{"compound": "amorphous SiO2 film on a monolayer of MoS2", "system": "S vacancy with added 2 F (charge +2; 1.2 Å into the monolayer MoS2 from the interface; nearest its centre are F at 1.3 Å, Mo at 2.2 Å and S at 2.2 Å) in a stack", "method": "PBEsol on HSE06+D3(BJ) geometries", "remark": "atoms' shifts narrowly missed their lab check; one small model of the interface", "initial-state Mo 3d binding energy shift due to the defect, for a single atom 4.3 Å from the defect centre [eV]": 0.94, "initial-state S 2p binding energy shift due to the defect, for a single atom 4.6 Å from the defect centre [eV]": 0.90, "initial-state S 2p binding energy shift due to the defect, for a single atom 4.7 Å from the defect centre [eV]": 0.84, "initial-state Mo 3d binding energy shift due to the defect, for a single atom 5.0 Å from the defect centre [eV]": 0.78, "initial-state S 2p binding energy shift due to the defect, for a single atom 5.4 Å from the defect centre [eV]": 0.78}